Simulation summary

* m-zirconia, Sc atom occupying a Zr lattice site adjacent to a N atom occupying an O lattice site, charge -1, spin 1/2, on the O site with 4 Zr at a mean 2.21 Å, about C1 symmetry, nucleus: Zr with 6 O at 2.09 to 2.25 Å and 1 N at 2.21 Å, 2.21 Å from the atom with the most spin: DFT-HSE06 (remark: this charge is never the stable one; the sign means little, as η is near 1) quadrupole coupling eQVzz/h of ⁹¹Zr -24.7 MHz, field-gradient asymmetry η 0.99
* HZO [Pc], Sr atom occupying a Hf lattice site adjacent to a N atom occupying an O lattice site, polar orthorhombic phase, Hf and Zr in alternate (001) planes, charge +2, spin 1/2, on the O site with 2 Hf and 1 Zr at a mean 2.11 Å, about C1 symmetry, nucleus: Zr with 6 O at 1.99 to 2.48 Å and 1 N at 2.23 Å, 2.23 Å from the atom with the most spin: r2SCAN on HSE06 geometries quadrupole coupling eQVzz/h of ⁹¹Zr 71.6 MHz, net spin on the atom (in its Voronoi cell) 0.018 electrons